{"formula": "carbon adatom on CH₃C-precovered rhodium (111) (5.0 × 10¹⁴ CH₃C per cm²)", "case": "1.01 nm² of surface per periodic cell", "xc": "rev-vdW-DF2", "total net Bader charge summed over the adsorbate atoms [e]": -0.42, "adsorbate-induced work function change [eV]": 0.04, "top harmonic vibrational frequency of the adsorbed species [1/cm]": 563}
{"formula": "gallium nitride", "sg": "No. 186", "case": "Ga-site Zn at the (112̄0) prism-plane stacking fault, shift vector 1/2[11̄01], supercell charge -1", "xc": "HSE06 on r²SCAN geometries", "remark": "not checked against measurements", "E_seg at the site nearest the fault plane, negative for binding [eV]": -0.134}
{"formula": "α-alumina", "sg": "No. 167", "case": "P replacing Al, charge -3, spin 1/2, about C1 symmetry, nucleus: O with 3 Al at 1.77 to 1.83 Å, 2.38 Å from the atom with the most spin", "xc": "HSE06", "remark": "this charge is never the stable one", "¹⁷O principal hyperfine coupling constant (smallest in magnitude) [MHz]": -66.1, "intermediate-magnitude principal value of the ¹⁷O hyperfine tensor [MHz]": -66.2, "¹⁷O A-tensor eigenvalue of largest magnitude [MHz]": -104, "core contribution to the ¹⁷O Fermi contact term [MHz]": 9.37}
{"formula": "the gas-phase dissociation MoOCl(NEtMe)⁺ → MoCl(NEtMe) + O⁺", "xc": "ωB97M-V//ωB97X-D3(BJ)", "remark": "not checked against measurements", "dissociation energy (T = 0 K) [eV]": 12.82}